Simulation summary

* the reaction CH2N* → CH2* + N* on Al-terminated RuAl(100): optB88-vdW//rev-vdW-DF2 (remark: not checked against measurements) reaction energy relative to isolated adsorbed species, without coadsorbate interactions 0.10 eV
* splitting of chemisorbed Al(C2H5)Br into adsorbed Al(C2H5) and a bromine adatom on Al-terminated Al3Ti(110): RPBE//rev-vdW-DF2 (remark: this method puts whole depositions too far uphill) reaction energy relative to isolated adsorbed species, without coadsorbate interactions 0.10 eV
* clean Mo(110) surface, reaction Mo(PhEt)2 → C16H19Mo* + H* (by C-H scission; Mo(PhEt)2 = bis(ethylbenzene)molybdenum) at a full inhibitor layer of trimethoxy(propyl)silane (bound by Si(nPr)(OMe)3 → SiC5H13O2* + CH2O* + ½ H2; 2.0 per nm²), less one molecule per cell,, simulation cell cross-section 1.54 nm²: rev-vdW-DF2//r²SCAN+rVV10 (remark: not checked against measurements) adsorbed-product state energy with respect to the isolated reactants -2.19 eV
* Si(100)-(2×1), with one H on each dimer atom, etch step (*Si)2SiCl2 + HCl(g) → (*Si)SiCl3 + *SiH (HCl breaking the Si-Si back bond; once the site has reacted with 1 HCl), 1.18 nm² cell: r²SCAN+rVV10 (remark: not checked against measurements; other bonds change too) reaction energy relative to the separated reactants 0.97 eV
* clean W(110) surface, reaction C11H19O2* + H2O → Hthd + OH* at a full inhibitor layer of 2,2,6,6-tetramethyl-3,5-heptanedione (enol) (bound by Hthd → C11H19O2* + ½ H2; 1.3 per nm²), simulation cell cross-section 1.48 nm²: r²SCAN+rVV10 (remark: this method missed its lab check on layers' densities and losses) adsorbed-product state energy with respect to the isolated reactants -0.15 eV, energy of the separated products relative to the separated reactants 2.76 eV, ΔE_rxn (separated reactants → separated products, surface annealed) 2.34 eV, reaction energy for desorption of the gaseous product 2.90 eV
* AlN(0001) with a mixed 3:1 NH2:NH3 termination, one group on every top Al atom, reaction N-H* + MoO2(acac)2 → N-MoO(OH)(acac)2* (MoO2(acac)2 = bis(acetylacetonato)dioxomolybdenum), simulation cell cross-section 1.00 nm²: rev-vdW-DF2//r²SCAN+rVV10 (remark: not checked against measurements; other bonds change too; the polar slab has an unscreened field) reaction energy to the adsorbed products relative to the separated reactants (annealed surface) -0.44 eV
* bare Cu(111), reaction PhNMe2 → C8H10N* + H* (by C-H scission; PhNMe2 = N,N-dimethylaniline), 0.88 nm² cell: rev-vdW-DF2//r²SCAN+rVV10 (remark: not checked against measurements) reaction energy to the adsorbed products relative to the separated reactants (annealed surface) -0.33 eV
* amorphous Al2O3 with 7.2 OH per nm², reaction O-H* + SiH3Me → O-SiH2Me* + H2 (SiH3Me = methylsilane), 1.11 nm² cell: rev-vdW-DF2//r²SCAN+rVV10 (remark: not checked against measurements; one patch of a glass that a learned potential made; other bonds change too; the slab has a lower form) adsorbed-product state energy with respect to the isolated reactants -0.69 eV, energy of the separated products relative to the separated reactants -0.58 eV, reaction energy for desorption of the gaseous product 0.10 eV
* decomposition of adsorbed Al(CH3CH(CH2)CH3)Cl to surface-bound Al(CH3CH(CH2)CH3) and an adsorbed chlorine atom on the Al/Sc-terminated (111) surface of Al3Sc: optB88-vdW//rev-vdW-DF2 (remark: this method puts whole depositions too far uphill) reaction energy relative to isolated adsorbed species, without coadsorbate interactions 0.06 eV
* SiH3CH2CHCH2(a) → SiH2CH2CHCH2(a) + H(a) on CoSi(100)-Co/Si: RPBE//rev-vdW-DF2 (remark: not checked against measurements) reaction energy relative to isolated adsorbed species, without coadsorbate interactions -0.36 eV
* 4H-SiC(0001), with one OH on each top Si atom, reaction O-H* + Ru(tmm)(CO)3 → O-Ru(CO)3(tmm·H)* (Ru(tmm)(CO)3 = tricarbonyl(trimethylenemethane)ruthenium), 0.98 nm² cell: HSE06-D3(BJ)//r²SCAN+rVV10 (remark: not checked against measurements; on the hexagonally stacked one of this polytype's two terraces) reaction energy to the adsorbed products relative to the separated reactants (annealed surface) 0.74 eV
* CH3NH2* dissociation into CH3* and NH2* on the Al/Rh-terminated RhAl(110) surface: r²SCAN+rVV10//rev-vdW-DF2 (remark: not checked against measurements) reaction energy relative to isolated adsorbed species, without coadsorbate interactions -0.13 eV
* otherwise unpassivated In0.25Ga0.75N(10-10) surface, reaction CH3* + H* → CH4(g) (recombinative desorption) at two bonded surface atoms (Ga-CH3 and N-H), periodic surface cell, 1.39 nm²: ωB97M-V//r²SCAN+rVV10 (remark: not checked against measurements; one random arrangement of the alloy) reaction energy to the separated products 1.68 eV, reaction energy to the adsorbed products, before desorption 1.39 eV, energy cost of desorbing the gaseous product from the surface 0.29 eV
* CH3NCH2_ads → CH3NCH_ads + H_ads on silicon-terminated TiSi2(111) with the C54 structure: RPBE//rev-vdW-DF2 (remark: not checked against measurements) reaction energy relative to isolated adsorbed species, without coadsorbate interactions 0.25 eV
* reaction Rh(Me-amd)(CO)* → Rh(Me-amd)* + CO* on Si-terminated MnP-type RhSi(011) (axes b < a < c), Me-amd: N,N'-dimethylacetamidinate: optB88-vdW//rev-vdW-DF2 (remark: this method puts whole depositions too far uphill) reaction energy relative to isolated adsorbed species, without coadsorbate interactions 0.54 eV
* MoF3* → MoF2* + F* on the Si-terminated (10-11) surface of hexagonal MoSi2: r²SCAN+rVV10//rev-vdW-DF2 (remark: this method puts whole depositions too far uphill; the surface itself rearranges; a bond is so stretched that an adsorbate may be little more than its pieces) reaction energy relative to isolated adsorbed species, without coadsorbate interactions -0.37 eV
* reaction Al(N(CH3)2)(CH3)2* → Al(N(CH3)2)(CH3)* + CH3* on Al-terminated γ-TiAl(110): RPBE//rev-vdW-DF2 (remark: this method puts whole depositions too far uphill) reaction energy relative to isolated adsorbed species, without coadsorbate interactions -0.26 eV
* *CCH2CHC → *CCHCHC + *H over Rh(211): RPBE//rev-vdW-DF2 (remark: not checked against measurements) reaction energy relative to isolated adsorbed species, without coadsorbate interactions -0.19 eV
* formation of Ru(CO)* and CO* from Ru(CO)2* on the (0001) facet of Ru already carrying 7.9 CO* per nm², cell cross-section 1.02 nm^2: optB88-vdW//rev-vdW-DF2 (remark: this method puts whole depositions too far uphill; an adsorbed state may be short-lived) reaction energy relative to isolated adsorbed species, without coadsorbate interactions 0.34 eV
* Ti(NH2)F3(a) → Ti(NH2)F2(a) + F(a) on TiN(100)-N/Ti: optB88-vdW//rev-vdW-DF2 (remark: this method puts whole depositions too far uphill) reaction energy relative to isolated adsorbed species, without coadsorbate interactions 1.27 eV
* amorphous HfO2, reaction Hf-O + HBr → Hf-Br + H-O of one molecule with one Hf-O bond, mean over 3 typical bonds: rev-vdW-DF2 on r²SCAN+rVV10 geometries (remark: the same calculation in r2SCAN+rVV10 missed its lab check on reaction energies; a learned potential made the glass; the search is unsure in glasses with a metal; many such bonds gave no path; at some sites it includes a lasting rearrangement of the glass) overall reaction energy from the free gas molecule and guest-free glass to the product (negative if downhill) 2.34 eV
* organosilicate glass (SiCOH) with CH3/Si = 2/3 (Si27C18O45H54 model), reaction Si-O + HF → Si-F + H-O of one molecule with one Si-O bond, one typical bond, r = 1.61 Å, θ(Si–O–Si) = 145°, nearest neighbors of attacked Si: 4 O, of leaving O: 2 Si: r²SCAN on r²SCAN+rVV10 geometries (remark: the same calculation in r2SCAN+rVV10 missed its lab check on reaction energies; the glass is a bond-switching model) overall reaction energy from the free gas molecule and guest-free glass to the product (negative if downhill) -0.29 eV
* non-crystalline SiO2 with 4.1 surface OH groups per square nanometer, reaction O-H* + SiH3Me → O-SiH2Me* + H2 (SiH3Me = methylsilane), simulation cell cross-section 1.45 nm²: HSE06-D3(BJ)//r²SCAN+rVV10 (remark: not checked against measurements; one patch of a glass that a learned potential made; the slab has a lower form) adsorbed-product state energy with respect to the isolated reactants -1.13 eV, energy of the separated products relative to the separated reactants -1.07 eV, reaction energy for desorption of the gaseous product 0.06 eV
* OH-terminated a-MoO3 (4.1 OH/nm²) as a model for molybdenum native oxide, reaction O-[C3H9Si]* + MoO2Cl2 → O-MoOCl2(O[C3H9Si])* at a full inhibitor layer of (dimethylamino)trimethylsilane (bound by SiMe3(NMe2) + H* → SiC3H9* + C2H7N; 2.7 per nm²), less one molecule per cell,, simulation cell cross-section 1.46 nm²: optB88-vdW//r²SCAN+rVV10 (remark: not checked against measurements; one patch of a glass that a learned potential made) adsorbed-product state energy with respect to the isolated reactants -0.13 eV
* reaction ZrI4* + H* → ZrI3* + HI* on Si-terminated ZrSi2(021) (axes c < a < b): rev-vdW-DF2 (remark: this method puts whole depositions too far uphill) reaction energy relative to isolated adsorbed species, without coadsorbate interactions 1.02 eV
* (001)-(2×1) surface of Ge, clean away from the reaction site, reaction C2H5* → H* + C2H4(g) (β-hydride elimination; the group's β H atom goes to a surface Ge atom that is two bonds from its site) at the two atoms of one dimer (Ge-C2H5 and Ge-H), periodic surface cell, 2.56 nm²: HSE06-D3(BJ)//r²SCAN+rVV10 (remark: not checked against measurements) reaction energy to the separated products 2.10 eV, reaction energy to the adsorbed products, before desorption 1.41 eV, energy cost of desorbing the gaseous product from the surface 0.69 eV
* the reaction Ta(CH3O)2* + H* → Ta(CH3O)* + CH3OH* on N-terminated ε-TaN(10-11): rev-vdW-DF2 (remark: this method puts whole depositions too far uphill) reaction energy relative to isolated adsorbed species, without coadsorbate interactions 1.77 eV
* splitting of chemisorbed SiH3N(CH3)2 into adsorbed SiH2N(CH3)2 and a hydrogen adatom on Si-terminated Mo3Si(110): optB88-vdW//rev-vdW-DF2 (remark: not checked against measurements) reaction energy relative to isolated adsorbed species, without coadsorbate interactions 0.26 eV
* the reaction Cu(CH3CH(CH2)CH3)* → Cu* + CH3CH(CH2)CH3* on Al-terminated θ-CuAl2(001): r²SCAN+rVV10//rev-vdW-DF2 (remark: this method puts whole depositions too far uphill; the surface itself rearranges) reaction energy relative to isolated adsorbed species, without coadsorbate interactions -0.14 eV
* elementary step SiCl2N(CH3)2* + * → N(CH3)2* + SiCl2* on Si-terminated TaSi2(10-12): RPBE//rev-vdW-DF2 (remark: not checked against measurements) reaction energy relative to isolated adsorbed species, without coadsorbate interactions 0.28 eV
* NH2/OH/NH-terminated amorphous Si2N2O (1.7, 3.4 and 3.4 groups/nm², respectively), reaction O-H* + SiH3Cl → O-SiH3* + HCl, simulation cell cross-section 1.18 nm²: HSE06-D3(BJ)//r²SCAN+rVV10 (remark: not checked against measurements; its edge-sharing tetrahedra may be unusually reactive; one patch of a glass that a learned potential made; the slab has a lower form) adsorbed-product state energy with respect to the isolated reactants -0.45 eV, energy of the separated products relative to the separated reactants -0.28 eV, reaction energy for desorption of the gaseous product 0.16 eV
* the reaction SiCH3* → CH3* + Si* on Si-terminated CoSi2(111): RPBE//rev-vdW-DF2 (remark: not checked against measurements) reaction energy relative to isolated adsorbed species, without coadsorbate interactions 0.55 eV